Simulation summary

silanol-terminated SiO<sub>2</sub> (α-cristobalite, (101) face) with 4.9 single ≡Si–OH sites per nm², Sc atom (bonded to 11 C, and to O of the surface) of intact adsorbed ScCp3, adsorbed at a surface density of 0.61 × 10¹⁴ per cm²
functional: PBEsol ΔSCF on r²SCAN+rVV10 geometries
remark: not checked against measurements; partly dissociated, with a bond stretched by over 18%; less sure for a transition metal in a compound
core-level Sc 2p3/2 binding-energy shift (relative to Sc bonded to 15 C in gaseous ScCp3): -0.76 eV